Task: estimate the HISS result for the C interstitial in monoclinic ZrO2 (net magnetization 0 μB (q = +2), 1 μB (q = +1)) (remark: one charge is never the lowest (negative U); such barriers missed their lab check, and real ones can be far lower).
Answer: classical capture barrier from the configuration-coordinate curves (electron capture at charge +2) 0.08 eV and Marcus capture barrier (electron capture at charge +2) 0.01 eV